Computed values

Calculations on the (010) surface of BaScCuSe3 [P21/m] (4.0 Å film) with HSEsol yield a calculated smallest direct gap of 3.069 eV.